DFT results

Q: What does rev-vdW-DF2 give for the splitting of surface-bound AlH(CH3)2 into surface-bound Al(CH3)2 and H on the Al/Ni-terminated (110) face of NiAl already carrying 8.5 CO adsorbates per square nanometer (supercell area of 0.94 nm²)?
A: The aluminum-hydrogen distance in the activated complex (bond being broken) is 2.35 Å, the abs(ν_imag) at the TS, rigid slab is 44 cm-1, the net atomic Bader charges summed over the adsorbate in the transition state is 0.34 e and the ZPVE correction to the forward barrier height is -0.03 eV.

Task: estimate the rev-vdW-DF2 result for the reaction AlH(acac)* → Al(acac)* + H* on Cu(111) (acac: acetylacetonate).
Answer: aluminum-hydrogen distance in the activated complex (bond being broken) 2.02 Å, abs(ν_imag) at the TS, rigid slab 46 cm-1, net atomic Bader charges summed over the adsorbate in the transition state 0.66 e and ZPVE correction to the forward barrier height -0.04 eV

Task: estimate the rev-vdW-DF2 result for splitting of chemisorbed AlH2Br into adsorbed AlHBr and a hydrogen adatom on Al-terminated Al3Ta(110).
Answer: aluminum-hydrogen distance in the activated complex (bond being broken) 2.53 Å, abs(ν_imag) at the TS, rigid slab 75 cm-1, net atomic Bader charges summed over the adsorbate in the transition state -1.14 e and ZPVE correction to the forward barrier height -0.06 eV

Q: What does rev-vdW-DF2 give for dissociation of H from adsorbed AlH2(N(CH3)3), leaving AlH(N(CH3)3)* with H* also adsorbed, at Co(0001)?
A: The aluminum-hydrogen distance in the activated complex (bond being broken) is 2.16 Å, the abs(ν_imag) at the TS, rigid slab is 396 cm-1, the net atomic Bader charges summed over the adsorbate in the transition state is 1.00 e and the ZPVE correction to the forward barrier height is -0.06 eV.

Q: What does rev-vdW-DF2 give for the elementary step AlH(N(CH3)3)* → Al(N(CH3)3)* + H* over Ir(111)?
A: The aluminum-hydrogen distance in the activated complex (bond being broken) is 2.83 Å, the abs(ν_imag) at the TS, rigid slab is 295 cm-1, the net atomic Bader charges summed over the adsorbate in the transition state is 1.89 e and the ZPVE correction to the forward barrier height is -0.06 eV.

Q: What does rev-vdW-DF2 give for *AlH(CH3)2Cl → *Al(CH3)2Cl + *H on the Al/Rh-terminated RhAl(110) facet?
A: The aluminum-hydrogen distance in the activated complex (bond being broken) is 2.42 Å, the abs(ν_imag) at the TS, rigid slab is 143 cm-1, the net atomic Bader charges summed over the adsorbate in the transition state is -0.06 e and the ZPVE correction to the forward barrier height is -0.03 eV.

Task: estimate the rev-vdW-DF2 result for the reaction ScCp2* + AlH(CH3)2Cl* → ScHCp2* + Al(CH3)2Cl* on Al/Sc-terminated Al3Sc(111) (remark: the saddle is only one stage's, and another may be higher; DFT didn't follow the whole path).
Answer: aluminum-hydrogen distance in the activated complex (bond being broken) 2.26 Å, Sc-H separation at the saddle point for the nascent bond 2.14 Å, abs(ν_imag) at the TS, rigid slab 134 cm-1, net atomic Bader charges summed over the adsorbate in the transition state -0.64 e and ZPVE correction to the forward barrier height 0.01 eV

Q: What does rev-vdW-DF2 give for AlHBr(ads) → AlBr(ads) + H(ads) on the W(110) surface?
A: The aluminum-hydrogen distance in the activated complex (bond being broken) is 2.00 Å, the abs(ν_imag) at the TS, rigid slab is 314 cm-1, the net atomic Bader charges summed over the adsorbate in the transition state is -0.29 e and the ZPVE correction to the forward barrier height is -0.06 eV.

Q: What does rev-vdW-DF2 give for the reaction AlH(hfac)* → Al(hfac)* + H* on Ru(0001) (hfac: hexafluoroacetylacetonate)?
A: The aluminum-hydrogen distance in the activated complex (bond being broken) is 2.03 Å, the abs(ν_imag) at the TS, rigid slab is 338 cm-1, the net atomic Bader charges summed over the adsorbate in the transition state is -0.30 e and the ZPVE correction to the forward barrier height is -0.04 eV.

Q: What does rev-vdW-DF2 give for the reaction AlH2(N(CH3)3)* → AlH(N(CH3)3)* + H* on Al-terminated γ-TiAl(110)?
A: The aluminum-hydrogen distance in the activated complex (bond being broken) is 2.36 Å, the abs(ν_imag) at the TS, rigid slab is 27 cm-1, the net atomic Bader charges summed over the adsorbate in the transition state is -1.21 e and the ZPVE correction to the forward barrier height is -0.03 eV.

Task: estimate the rev-vdW-DF2 result for the surface reaction AlH(CH3)2F(ads) + RuF4(ads) → Al(CH3)2F(ads) + RuHF4(ads) on Al-terminated RuAl(100) (remark: the barrier may be too low, as DFT didn't follow the whole path; a much lower path may exist).
Answer: aluminum-hydrogen distance in the activated complex (bond being broken) 1.70 Å, H-Ru separation at the saddle point for the nascent bond 2.21 Å, abs(ν_imag) at the TS, rigid slab 67 cm-1, net atomic Bader charges summed over the adsorbate in the transition state -3.58 e and ZPVE correction to the forward barrier height -0.04 eV

Q: What does rev-vdW-DF2 give for *AlH2I → *AlHI + *H on the Al/Ir-terminated IrAl(110) facet?
A: The aluminum-hydrogen distance in the activated complex (bond being broken) is 2.75 Å, the abs(ν_imag) at the TS, rigid slab is 403 cm-1, the net atomic Bader charges summed over the adsorbate in the transition state is 0.88 e and the ZPVE correction to the forward barrier height is -0.05 eV.